Relaxed structures from a DFT study of Al at the coincidence interface of Cu(111) with two sheets of 2H-MoS2

They can include metastable forms and reference structures, such as a clean host or a free molecule. Learned potentials proposed many of the starting structures, and made any amorphous part.

A slab (AlCu114Mo24S48), relaxed in r2SCAN+rVV10 with the first 31 atoms held:
187
Lattice="-10.0695 4.3602 0 1.2587 -10.9005 0 0 0 34.94" pbc="T T F"
S -2.632 -4.004 15.807
S -2.005 -9.453 15.914
S -7.037 -7.276 15.914
S -3.888 -6.866 15.863
S -0.783 -6.52 15.862
S -8.925 -4.73 15.922
S -5.735 -4.347 15.862
S -7.665 -1.822 15.914
S -4.483 -1.485 15.863
S -1.377 -1.145 15.862
S -9.595 0.7 15.863
S -6.408 1.083 15.93
Cu -3.868 -6.247 18.131
Cu -1.297 -6.195 18.132
Cu -5.197 -4.064 18.132
Cu -2.632 -4.004 18.092
Cu -0.071 -3.953 18.131
Cu -3.956 -1.811 18.131
Cu -1.401 -1.752 18.132
Cu -2.593 -8.385 18.217
Cu -6.429 -6.229 18.224
Cu -8.876 -1.819 18.224
Cu -6.445 -1.847 18.217
Cu -7.65 0.378 18.24
Cu -5.176 0.36 18.24
Cu -2.66 0.397 18.224
Cu -6.398 2.511 18.24
Cu -8.927 2.581 18.217
Cu 1.121 -10.511 18.276
Cu -0.075 -8.361 18.276
Cu -7.684 -4.04 18.276
Al -4.728 0.353 4.65
S -3.68 -8.725 6.506
S -0.528 -8.366 6.519
S -8.703 -6.556 6.524
S -5.57 -6.177 6.524
S -2.421 -5.813 6.525
S -7.465 -3.654 6.524
S -4.308 -3.288 6.52
S -1.151 -2.925 6.525
S -9.355 -1.109 6.524
S -6.203 -0.743 6.506
S -3.043 -0.379 6.506
S -8.09 1.807 6.519
Mo -1.997 -9.456 8.072
Mo -7.028 -7.278 8.081
Mo -3.892 -6.898 8.085
Mo -0.751 -6.554 8.082
Mo -8.927 -4.743 8.081
Mo -5.783 -4.366 8.082
Mo -2.627 -4.002 8.083
Mo -7.68 -1.839 8.084
Mo -4.518 -1.47 8.073
Mo -1.356 -1.109 8.085
Mo -9.548 0.708 8.082
Mo -6.412 1.08 8.072
S -3.68 -8.731 9.631
S -0.539 -8.375 9.64
S -8.709 -6.557 9.645
S -5.566 -6.182 9.645
S -2.425 -5.82 9.645
S -7.464 -3.647 9.645
S -4.311 -3.274 9.64
S -1.154 -2.918 9.645
S -9.347 -1.109 9.645
S -6.199 -0.74 9.631
S -3.048 -0.376 9.631
S -8.077 1.802 9.64
S -3.911 -6.929 12.727
S -0.731 -6.565 12.729
S -5.8 -4.37 12.73
S -2.632 -4.004 12.681
S -4.525 -1.435 12.727
S -1.365 -1.077 12.729
S -9.53 0.71 12.728
S -2.006 -9.441 12.758
S -7.047 -7.285 12.758
S -8.926 -4.731 12.771
S -7.653 -1.828 12.757
S -6.408 1.082 12.764
Mo -2.429 -5.817 14.249
Mo -4.302 -3.273 14.25
Mo -1.164 -2.923 14.25
Mo -3.686 -8.723 14.314
Mo -0.539 -8.362 14.32
Mo -8.715 -6.553 14.32
Mo -5.572 -6.181 14.293
Mo -7.452 -3.638 14.32
Mo -9.346 -1.102 14.293
Mo -6.191 -0.731 14.314
Mo -3.047 -0.369 14.293
Mo -8.087 1.802 14.315
Cu -5.134 -6.909 20.229
Cu -2.609 -6.903 20.197
Cu -0.106 -6.898 20.249
Cu -6.402 -4.747 20.249
Cu -3.885 -4.742 20.153
Cu -1.37 -4.721 20.153
Cu -5.155 -2.578 20.197
Cu -2.646 -2.553 20.153
Cu -0.137 -2.534 20.197
Cu -8.937 -0.358 20.229
Cu -3.898 -0.387 20.229
Cu -1.392 -0.369 20.249
Cu -1.365 -9.09 20.275
Cu -7.675 -6.904 20.276
Cu -8.927 -4.731 20.317
Cu -7.671 -2.561 20.276
Cu -6.416 -0.384 20.253
Cu -7.677 1.822 20.253
Cu -5.137 1.81 20.253
Cu -2.632 -5.456 22.24
Cu -3.89 -3.289 22.24
Cu -1.384 -3.283 22.239
Cu -0.122 -9.834 22.318
Cu -3.881 -7.639 22.276
Cu -1.379 -7.639 22.289
Cu -7.659 -5.46 22.319
Cu -5.136 -5.458 22.272
Cu -0.13 -5.45 22.271
Cu -8.937 -3.274 22.319
Cu -6.407 -3.282 22.29
Cu -7.682 -1.095 22.292
Cu -5.156 -1.116 22.276
Cu -2.64 -1.12 22.271
Cu -0.12 -1.106 22.289
Cu -8.938 1.087 22.276
Cu -6.411 1.078 22.286
Cu -3.894 1.064 22.292
Cu -7.658 3.265 22.292
Cu -2.636 -8.383 24.339
Cu -6.401 -6.193 24.346
Cu -3.888 -6.194 24.327
Cu -1.383 -6.193 24.33
Cu -5.15 -4.014 24.33
Cu -2.637 -4.016 24.315
Cu -0.125 -4.01 24.327
Cu -8.94 -1.826 24.346
Cu -6.419 -1.834 24.339
Cu -3.898 -1.845 24.326
Cu -1.378 -1.842 24.33
Cu -5.158 0.337 24.338
Cu -2.64 0.331 24.345
Cu -7.676 0.35 24.338
Cu -8.925 2.528 24.339
Cu -6.406 2.525 24.338
Cu 1.144 -10.56 24.354
Cu -0.124 -8.379 24.354
Cu -7.672 -4.011 24.354
Cu -1.381 -9.113 26.391
Cu -7.668 -6.925 26.391
Cu -5.15 -6.927 26.386
Cu -2.637 -6.93 26.381
Cu -0.125 -6.925 26.388
Cu -8.932 -4.746 26.395
Cu -6.412 -4.744 26.388
Cu -3.896 -4.746 26.375
Cu -1.381 -4.744 26.375
Cu -7.678 -2.562 26.392
Cu -5.16 -2.566 26.382
Cu -2.64 -2.568 26.375
Cu -0.12 -2.563 26.381
Cu -8.935 -0.38 26.386
Cu -6.419 -0.385 26.387
Cu -3.901 -0.392 26.385
Cu -1.379 -0.389 26.388
Cu -7.671 1.797 26.387
Cu -5.155 1.79 26.387
Cu -0.124 -9.835 28.428
Cu -3.898 -7.654 28.424
Cu -1.384 -7.654 28.424
Cu -7.674 -5.472 28.429
Cu -5.155 -5.472 28.421
Cu -2.641 -5.473 28.416
Cu -0.127 -5.47 28.421
Cu -8.937 -3.291 28.428
Cu -6.418 -3.291 28.425
Cu -3.9 -3.293 28.416
Cu -1.383 -3.292 28.416
Cu -7.679 -1.11 28.426
Cu -5.161 -1.114 28.424
Cu -2.643 -1.115 28.421
Cu -0.123 -1.112 28.424
Cu -8.935 1.071 28.424
Cu -6.418 1.068 28.426
Cu -3.901 1.064 28.426
Cu -7.673 3.249 28.426
